With MACE-MPA-0 (machine-learned potential), we obtain for TaWNbP3 (P3m1) a C44 of 155.8 GPa.